{"compound": "Sn₂GeSSe₅", "space_group": "Cm, #8", "system": "sheet, 1L nanosheet", "method": "DFT (r2SCAN)", "remark": "doubtful", "E_vac − E_CBM [eV]": 5.49}
{"compound": "NiPtGeSi(010)", "space_group": "P2₁/m, #11", "system": "t_film = 7.2 Å", "method": "DFT-PBE", "surface energy σ [J/m2]": 1.39}
{"compound": "Hg₃Cd₃SeS₂Te₃", "space_group": "Cm, #8", "method": "PET-OMat-S (machine-learned potential)", "ΔHf [eV/atom]": -0.30}
{"compound": "WMoO6", "space_group": "P21/m", "method": "rev-vdW-DF2", "bulk modulus K [GPa]": 60}